ScNa₄As (I4/mmm), spin-orbit: if heavy / phonons alone in r²SCAN, at 300 K / phonon-limited resistivity at 300 K in r2SCAN, with any correction for spin-orbit coupling 11.31 μΩ cm / mean free path of electrons at 300 K in r2SCAN, with any correction for spin-orbit coupling 20.6 nm
Al₅CuRe₈ (P4/mmm) / r2SCAN / density 14.26 g/cm³ / energy above competing phases 10 meV/atom / cohesive energy 6.17 eV/atom / states at Fermi level 0.41 per eV per atom
AlCdCuTe₃ (Cm) / AMSET without the carriers' screening of phonons (r²SCAN's bands fitted to HSE06's, with spin-orbit coupling) / mobility of electrons at 300 K by AMSET 654 cm²/(V s) / peak power factor with electrons at 300 K by AMSET 4.5 μW/(cm K²) / Seebeck coefficient with 10¹⁹ electrons per cm³ at 300 K by AMSET -101 μV/K / peak figure of merit with electrons at 300 K for an assumed lattice 0.12 / mobility of electrons at 300 K by AMSET along the second-best axis 641 cm²/(V s) / rate at which polar phonons scatter electrons in the pure crystal at 300 K 17.0 per ps
PbBiCrTiO6 (R3) / r²SCAN+U / density 8.38 g/cm³
NiLaC₂ (Amm2) / Meep, on r²SCAN / wire-grid extinction ratio at 248 nm 24.6 dB / wire-grid transmittance at 248 nm 46 %
CuTiO3 (Ibca) / r²SCAN+U / energy of formation -2.25 eV/atom
GeSbTe₃ (R-3) / HSE06 / calculated least direct gap 0.92 eV / density 5.48 g/cm³ / energy above competing phases -14 meV/atom
fully lithiated graphite (LiC₆) / r²SCAN+rVV10 / density 2.26 g/cm³ / energy above competing phases 0 meV/atom / cohesive energy 6.87 eV/atom / states at Fermi level 0.15 per eV per atom
(061)-oriented Zn₄Pt surface (Cm) / r2SCAN / surface energy 1.19 J/m2
Ti₄CN₂ (Cmmm), spin-orbit: if heavy / r²SCAN with the coupling to phonons / Sommerfeld coefficient γ in r2SCAN, with any correction for spin-orbit coupling 6.61 mJ/(mol K²)
(010)-oriented Ga₂K₃N₃ surface (Cmcm) / r2SCAN / work function 2.40 eV
hexagonal Mn₃Ge (P6₃/mmc) / r2SCAN / largest atomic moment 3.67 μB / magnetisation 0.56 T / size of the spin polarisation at Fermi level 27 % / lead of parallel spins over the best other order -88 meV per magnetic atom; vs experiment: ordered moment 2.4 μB (D0_19, for Mn, 77 K, composition Mn3.4Ge); Mn3Ge (D0_22, I4/mmm): saturation magnetisation 0.09 T (298 K)
TiCrSbO₆ (P2/c) / PBEsol+U / static permittivity 26.1
Cu₂PbO₂ (C2/c), temperature: 300 / Boltzmann equation in r²SCAN+U / mean lattice thermal conductivity at 300 K by the Boltzmann equation in r2SCAN+U 2.85 W/(m K) / lattice thermal conductivity in its worst direction at 300 K by the Boltzmann equation in r2SCAN+U 2.54 W/(m K) / ratio of the best direction's lattice thermal conductivity to the worst's at 300 K by the Boltzmann equation in r2SCAN+U 1.33 / mean width of the phonons, as a share of their frequency, in r2SCAN+U at 300 K 2.2 % / share of the lattice thermal conductivity that is tunnelling between modes in r2SCAN+U at 300 K 6 %
Zr₅N₄ (Cmmm) / r2SCAN / volume 13.4 Å³/atom
(013)-oriented Au₅Sc₆ surface (Immm) / r2SCAN / work function 3.19 eV